DFT results

| crystal | space group | case | method | remark | result |
|---|---|---|---|---|---|
| ZrPd2Si2 | I4/mmm | neutral Zr monovacancy (VZr), 25-atom supercell, referenced to the pure elements | PBEsol | - | energy of formation 3.73 eV |
| In2AlAsSb2 | Pm | neutral Al monovacancy (VAl) (next to 2 As and 2 Sb), 24-atom supercell, referenced to the pure elements | HSE06 | doubtful: it includes the strain energy of another functional's geometry | energy of formation 3.34 eV |
| MnAl12 | Im-3 | Li on the Mn site (LiMn), 1 out of 4 | rSCAN | - | electronic DOS in a window of about ±0.4 eV centered on the Fermi energy 0.332 states/eV per atom |
| Ga2AlBAs4 | R3m | (11-20) surface, 7.7 Å film | HSE06 | - | EA 3.98 eV |
| ordered Cs0.25Rb0.75CO | Amm2 | - | MACE-MPA-0 (machine-learned potential) | doubtful: the cell and its end members may not have kept one structure | energy of mixing ΔE_mix (reference states: CsCO and RbCO, both in space group I4/mmm) 6.657 meV per atom |
| CoTeMoO6 | P2_12_12 | sheet, N = 2 layers | r²SCAN+rVV10 | not the ground state | average distance from each atom to its closest neighbor 1.848 Å; thickness between the outermost atoms 16.24 Å; average interlayer spacing 8.765 Å |
| GeScBiTe4 | I-4m2 | - | LDA | - | mean atomic volume 30.1 Å3/atom |
| HfCo6Zn5 | - | (010) film, ~12 Å slab cut parallel to {110} of the cubic parent structure, with Hg occupying the outermost Zn sites | HSE06 | - | calculated band gap 0.00 eV |